Crystal  Space group  Method  Lowest optical phonon at the zone centre (negative if imaginary) [cm⁻¹]
ordered In1.5Al0.5S3  R3, #146  DFT (r2SCAN)  71.71
ordered YTiSn0.75Ge0.25  I4mm, #107  DFT (PBEsol)  81.99